Calculated properties

[SevenNet-0 (machine-learned potential)] CoIrF6 in R-3, at 3 GPa: softest optical mode frequency at q = 0 (negative if unstable) = 125.9 1/cm